First-principles data

AsTe (Fm-3m), uniaxial ε_[111] = +2.4%, ε⊥ = 0 / PBE+D3 (remark: doubtful) / density of states within about 0.2 eV of the Fermi level 0.579 states/eV per atom / mean Fermi velocity 14.24 10⁵ m/s
RuCuAl2 (P4/mmm), (100) plane strained biaxially by -2% / PBE / density of states within about 0.2 eV of the Fermi level 0.304 states/eV per atom / mean Fermi velocity 6.495 10⁵ m/s / energy relative to the unstrained cell 8.054 meV/atom / mean in-plane stress, positive in tension -4.866 GPa
GePbCSn (Pmm2) / revPBE / density of states within about 0.2 eV of the Fermi level 0.318 states/eV per atom / mean Fermi velocity 6.763 10⁵ m/s
MnFePt6 (P4/mmm), (001) plane strained biaxially by +2% / PBE / density of states within about 0.2 eV of the Fermi level 0.840 states/eV per atom / spin polarisation near the Fermi level 2.34 % / largest spin moment on one atom 3.849 μB / energy relative to the unstrained cell 9.421 meV/atom / mean in-plane stress, positive in tension 4.798 GPa
β′-AuZn / WC / density of states within about 0.2 eV of the Fermi level 0.235 states/eV per atom
chromium(III) arsenate (CrAsO4) (I-4) / PBE / density of states within about 0.2 eV of the Fermi level 0.668 states/eV per atom / spin polarisation near the Fermi level 100 % / largest spin moment on one atom 2.252 μB
TaNb2C3 (R32), ε_[0001] = +3%, uniaxial / PBEsol / density of states within about 0.2 eV of the Fermi level 0.812 states/eV per atom / energy relative to the unstrained cell 21.10 meV/atom / uniaxial stress, positive in tension 19.72 GPa
Pb3Si5 (Pmm2), ε_[100] = +1%, uniaxial / r²SCAN / density of states within about 0.2 eV of the Fermi level 0.195 states/eV per atom / energy relative to the unstrained cell 0.564 meV/atom / uniaxial stress, positive in tension 0.776 GPa